Simulation summary

At the DFT-PBEsol level, TeMoO6 (space group P4mm) (remark: doubtful) shows a mean distance from the Te site to its 5 nearest neighbours of 1.903 Å.